O32PdSn7Sr16 [P2/m, monoclinic], (010) slab
functional: DFT (r2SCAN)
γ_surf: 1.05 J m-2